Calculated properties

Ga4Au4Mg5 (space group I4/m, No. 87)
functional: r²SCAN
principal EFG component Vzz at the Au site: -3.25 ×10²¹ V/m²
EFG asymmetry (Au): 0.80
abs(CQ) for Au: 43.0 MHz
highest NQR transition frequency for Au: 23.7 MHz

InSe/MoO3 bilayer
functional: r²SCAN+rVV10
remark: unreliable, as it has next to no gap
interface spacing: 2.906 Å

La2EuPt3Pb3 (space group Amm2)
functional: r²SCAN
EFG asymmetry (La): 0.19
EFG asymmetry (Eu): 0.20

PtYGe2 (space group Immm, No. 71)
functional: HSE06+SOC
Seebeck coefficient at zero doping and 300 K with 1/τ(E) ∝ DOS(E): -2 μV K⁻¹
Seebeck coefficient at zero doping and 600 K with 1/τ(E) ∝ DOS(E): 7 μV K⁻¹

Bi2GeO5 (space group Cmc21), Sb on Ge's site, in the growth that favours it most
functional: r²SCAN with HSE06 band edges
midgap formation energy: 1.06 eV

SnPd2Y5 (space group I4/mcm, No. 140)
functional: r²SCAN
number of interstitial electrons per formula unit: 0.22

Cu2NiBr8 (space group P-1)
functional: r²SCAN+U+rVV10
hole effective mass at 12° from [1−11]: 1.3 m0
hole effective mass at 24° from [11−1]: 8.1 m0
hole effective mass at 8° from [011]: 15 m0

TaMnCo (space group Imma)
functional: r²SCAN+SOC
Mn orbital magnetic moment (spin quantization axis along b): 0.005 Bohr magnetons
orbital contribution to the Ta magnetic moment with spins oriented along the c axis: -0.038 Bohr magnetons
orbital contribution to the Mn magnetic moment with spins oriented along the c axis: 0.004 Bohr magnetons
orbital contribution to the Co magnetic moment with spins oriented along the c axis: 0.100 Bohr magnetons